With HSE, we obtain for Bi₂Ge₃O₉ (P6₃/m) a calculated band gap of 4.48 eV.